First-principles data

compound  symmetry  case  functional  remark  result
SiO2  No. 182  Cr-for-Si substitution, site fraction 1/12  GGA-PBEsol  -  net spin moment of the cell 2 μB; largest spin moment on one atom 1.519 μB
delafossite CuAlO2  No. 166  Be-for-Al substitution, site fraction 1/7  r²SCAN  -  net spin moment of the cell 1 μB; largest spin moment on one atom 0.142 μB
Cs4HClBr2  No. 10  neutral Br vacancy (site 2 of 2), 32-site supercell  r²SCAN  -  net spin moment of the cell 1 μB; largest spin moment on one atom 0.018 μB
Li8TeSe3O16  No. 3  neutral Li vacancy (site 5 of 5), 28-site supercell  WC  -  net spin moment of the cell 1 μB
Ni6CuGe  P-6m2  neutral Ni vacancy (site 2 of 2), 24-atom cell  r²SCAN  doubtful  net spin moment of the cell 6.473 μB
Ba2H3I  No. 164  neutral F interstitial defect, 24-site supercell  WC  -  net spin moment of the cell 1 μB; largest spin moment on one atom 0.195 μB
chalcopyrite ZnSnAs2  -  Ta-for-Zn substitution, site fraction 1/8  AK13  doubtful: the moment doesn't fit the electron count, so bands are partly filled on this k-mesh  net spin moment of the cell 1.665 μB; largest spin moment on one atom 1.110 μB
AcPtI  -  neutral Ac vacancy in a sheet, 24-site supercell  GAM  doubtful: the moment doesn't fit the electron count, so bands are partly filled on this k-mesh  net spin moment of the cell 0.710 μB; largest spin moment on one atom 0.029 μB